Al3Ti (No. 221), at the lattice parameters of TiRu3 by HSE (remark: without LO-TO splitting) -> highest-frequency Γ mode without LO–TO splitting 430 1/cm